Calculated properties

Task: estimate the r²SCAN+rVV10 result for an Al atom (bonded to 3 Cl, and to F of the surface) of intact adsorbed AlCl3 on surface-fluorinated (-111)-oriented monoclinic HfO2 (fluorine areal density 18.3 nm⁻²) (coverage 0.76 per nm²) (remark: the surface is metastable, as it has a lower form; a bond of the surface opens).
Answer: smallest bonded Al–Cl distance 2.07 Å, longest Al-Cl bond distance 2.26 Å, length of the Al-F bond to the substrate 1.77 Å and vertical position with respect to the top non-H surface atom prior to adsorption 1.7 Å

Q: What does r²SCAN+rVV10 give for the band of the C-C stretch of CH bonded to two C and Hf (the lower in wavenumber of 2 such; one mode per cell) at the reacting site after the step O-H* + O-Hf(C5H5)(NMe2)2* → (O)2Hf(C5H5)(NMe2)* + HNMe2 (earlier: HfCp(NMe2)3 binds at O-H and loses NMe2 as HNMe2) on amorphous SiO2 with 4.1 OH per nm² (1.5 nm² cell) (remark: one small patch, and a learned potential made the glass; the product may have lower forms)?
A: The d_avg of the bonds involved in the stretching mode is 1.416 Å and the Cartesian IFC between the bonded atoms in the bond direction is 28.9 eV/Å².

Q: What does r²SCAN+rVV10 give for dicobalt hexacarbonyl tert-butylacetylene adsorbed on amorphous Al2O3 with 7.2 F per nm² (coverage 0.45 per nm², intact) (remark: one small patch, and a learned potential made the glass; the surface is metastable, as it has a lower form)?
A: The min. d(O–Al), adsorbate O to surface Al is 2.01 Å, the largest change in Co-C bond length on adsorption is 0.053 Å, the largest change in C-O bond length on adsorption is 0.034 Å and the largest Δd(Co-Co) on adsorption is 0.017 Å.

Q: What does HSE06 on r²SCAN geometries give for Cd on Si's site at the perfect 60° dislocation in silicon [Fd-3m, #227] (Burgers vector 1/2⟨110⟩, line along ⟨110⟩, glide plane (111), core structure: glide set, with a 5/7 ring and its core atoms paired along the line, one defect per 15.4 Å of line) (remark: the same calculation in r2SCAN missed its lab check)?
A: The segregation energy to the dislocation with E_F at VBM + 0.23 eV, sign chosen so that positive means attraction is 1.36 eV and the segregation energy to the dislocation with E_F at VBM + 0.73 eV, sign chosen so that positive means attraction is 1.55 eV.

Q: What does HSE06 give for Nb on Zr's site next to Sc on Zr's site in monoclinic ZrO2 [P21/c] (charge +1, spin 1/2, about C1 symmetry, nucleus: Zr with 7 O at 2.06 to 2.26 Å, 2.26 Å from the atom with the most spin) (remark: a lower, rearranged state exists; the isotropic part is numerically unsure by about 3 MHz; the isotropic part lacks core polarization)?
A: The isotropic hyperfine parameter a for zirconium-91 is 10.0 MHz.